DFT results

When an O atom (bonded to 2 In and 1 Ga; 2.95 Å from the defect) at an O vacancy holding two H (charge 0; as two H on metals; the missing O was bonded to 2 In and 2 Zn; nearest metals Zn at 1.8 Å, Zn at 2.0 Å, In at 2.2 Å, Ga at 3.4 Å and Ga at 3.5 Å) in amorphous InGaZnO4 (cooled at 270 K/ps) is calculated with LAK on r2SCAN geometries (remark: such values missed their lab check; a learned potential made the glass; includes a lasting rearrangement of the glass), the oxygen-17 quadrupolar coupling C_Q is 4.35 MHz.